Simulation summary

| Formula | Symmetry | Theory | Remark | Result |
|---|---|---|---|---|
| Cu4HfMg | No. 216 | r2SCAN | - | elastic constant (C11) 202 GPa; elastic constant (C12) 99.2 GPa; elastic constant (C44) 78.0 GPa |
| Y4Au3Al | Pmm2 | r2SCAN | - | elastic constant (C44) 44.5 GPa; elastic constant (C55) 4.1 GPa; elastic constant (C66) 49.9 GPa |
| La4AgN | Pmmn | r2SCAN | elastically unstable | elastic constant (C11) 57.7 GPa; elastic constant (C12) 22.4 GPa; elastic constant (C13) 31.2 GPa; elastic constant (C22) 61.4 GPa; elastic constant (C23) 35.5 GPa; elastic constant (C33) 55.6 GPa |
| trigonal yttrium oxyfluoride | - | r2SCAN | - | elastic constant (C11) 243 GPa; elastic constant (C12) 104 GPa; elastic constant (C13) 103 GPa; elastic constant (C33) 215 GPa; elastic constant (C44) 83.8 GPa; elastic constant (C14) 26.0 GPa |
| Sn6V6La | No. 191 | r2SCAN | - | elastic constant (C11) 145 GPa; elastic constant (C12) 27.6 GPa; elastic constant (C13) 40.2 GPa; elastic constant (C33) 233 GPa; elastic constant (C44) 72.3 GPa |
| Y4C2Te | No. 63 | r2SCAN | - | elastic constant (C44) 53.1 GPa; elastic constant (C55) 66.8 GPa; elastic constant (C66) 67.6 GPa |
| C14H8Cl2 | No. 2 | r2SCAN+rVV10 | - | elastic constant (C11) 17.3 GPa; elastic constant (C12) 7.4 GPa; elastic constant (C13) 8.8 GPa; elastic constant (C22) 26.8 GPa; elastic constant (C23) 6.8 GPa; elastic constant (C33) 29.2 GPa |
| RuGa2Sr6O12 | No. 12 | r2SCAN | - | elastic constant (C46) 0.2 GPa |
| monoclinic silver carbonate | - | r2SCAN | - | elastic constant (C11) 61.7 GPa; elastic constant (C12) 44.3 GPa; elastic constant (C13) 56.4 GPa; elastic constant (C22) 165 GPa; elastic constant (C23) 96.6 GPa; elastic constant (C33) 129 GPa |
| La2Ru3B5 | C2 | r2SCAN | - | elastic constant (C46) 2.1 GPa |
| Zr2Hf3Sc2 | No. 12 | r2SCAN | - | elastic constant (C11) 147 GPa; elastic constant (C12) 48.3 GPa; elastic constant (C13) 65.3 GPa; elastic constant (C22) 182 GPa; elastic constant (C23) 38.8 GPa; elastic constant (C33) 155 GPa |
| C2H4N8O6 | No. 2 | r2SCAN+rVV10 | - | elastic constant (C24) 5.8 GPa; elastic constant (C25) 1.3 GPa; elastic constant (C26) -2.4 GPa; elastic constant (C34) 2.8 GPa; elastic constant (C35) 1.2 GPa; elastic constant (C36) 1.1 GPa |
| UGeO4 | I41/a | r2SCAN+U | - | elastic constant (C16) 24.5 GPa |
| Al2GaCuIr2Ti3 | No. 38 | r2SCAN | - | elastic constant (C11) 266 GPa; elastic constant (C12) 125 GPa; elastic constant (C13) 114 GPa; elastic constant (C22) 297 GPa; elastic constant (C23) 129 GPa; elastic constant (C33) 308 GPa |
| SrLa8Ir4 | C2/m | r2SCAN | - | elastic constant (C46) 2.1 GPa |
| AuSbTe2 | No. 166 | r2SCAN+rVV10 | - | elastic constant (C11) 102 GPa; elastic constant (C12) 51.3 GPa; elastic constant (C13) 61.2 GPa; elastic constant (C33) 92.5 GPa; elastic constant (C44) 32.7 GPa; elastic constant (C14) 11.2 GPa |